{"compound": "TaNbO5", "space_group": "Cm", "method": "GGA-PBEsol", "E − E(P2/m ordering) [meV atom⁻¹]": -0.264}
{"compound": "Pt2SSe3", "space_group": "Pm", "system": "Pm order with 42% unlike pairs", "method": "LAK", "remark": "doubtful: it includes the strain energy of another functional's geometry", "E − E(P2/m ordering) [meV atom⁻¹]": 0.745}